First-principles data

Compound & System & Functional & Remark & Highest harmonic normal-mode frequency of the gas species with the glass network fixed [1/cm] & 2nd highest harmonic normal-mode frequency of the gas species with the glass network fixed [1/cm] & 3rd highest harmonic vibrational wavenumber of the guest in the rigid glass [1/cm] & 4th highest harmonic vibrational wavenumber of the guest in the rigid glass [1/cm] & 5th highest harmonic vibrational wavenumber of the guest in the rigid glass [1/cm] & 6th highest harmonic vibrational wavenumber of the guest in the rigid glass [1/cm] \\
\hline
Si$_{32}$P$_4$O$_{74}$ model of phosphosilicate glass with one phosphorus atom per eight silicon atoms & one H2 molecule, at rest in the lowest-energy site of one cell, centered 2.97 Å from the nearest atom of the pristine glass, shortest contact H–O 2.61 Å & r2SCAN+rVV10 & the glass is a bond-switching model & 4360 & 330 & 300 & 250 & 230 & 130 \\
a-SiCN:H with 21 at.% H (modeled as Si$_{46}$N$_{32}$C$_{26}$H$_{28}$) & one H2 molecule, guest stationary in the most stable position of one cell, its centre 2.15 Å from the nearest atom of the empty glass, nearest guest–host pair H–H at 2.15 Å & r2SCAN+rVV10 & the glass is a bond-switching model; for the intact gas, which may also react with the glass & 4300 & 410 & 370 & 330 & 270 & 180 \\